P21/c HfO2(11-1) on F-43m InSb(100) / r2SCAN+rVV10 with HSE06 band edges / band offset VBM(HfO2) − VBM(InSb): -4.18 eV / band offset CBM(HfO2) − CBM(InSb): 1.39 eV
ZrSe3(101)/InS(100) junction / r2SCAN+rVV10 with HSE06 band edges / band offset VBM(ZrSe3) − VBM(InS): 0.991 eV / band offset CBM(ZrSe3) − CBM(InS): 0.0500 eV
I41/a BaMoO4(112) on Pa-3 FeS2(100), fit 2 / r2SCAN+rVV10 with HSE06 band edges / band offset VBM(BaMoO4) − VBM(FeS2): -2.36 eV / band offset CBM(BaMoO4) − CBM(FeS2): 0.926 eV
BaSe3(100)/rhombohedral Al2O3(0001) junction / r2SCAN+rVV10 with HSE06 band edges / band offset VBM(BaSe3) − VBM(Al2O3): 3.05 eV / band offset CBM(BaSe3) − CBM(Al2O3): -3.29 eV